Formula & Symmetry & Theory & Remark & Dissociation barrier of adsorbed H$_2$S (r2SCAN) [eV] & Transition-state (TS) energy for H$_2$S splitting at the r2SCAN level [eV] \\
\hline
TiWNi$_6$(112) slab & P4/mmm & r²SCAN & on (112), S next to W, H to Ni and W & 0.27 & -0.816 \\